Simulation summary

Task: estimate the r2SCAN+rVV10 result for bis(acetylacetonato)dioxomolybdenum adsorbed on a full inhibitor layer of aniline (bound by aniline → C6H6N* + ½ H2; 2.7 per nm²), less one molecule per cell, on bare W(110) (1.48 nm² cell).
Answer: nearest-neighbour distance from the molecule's O to surface W 2.00 Å, nearest-neighbour distance from the molecule's Mo to surface W 2.59 Å, z(Mo, precursor) − z(top heavy atom, undisturbed layer) -0.3 Å and sum of the Bader net atomic charges over the adsorbed molecule -2.40 e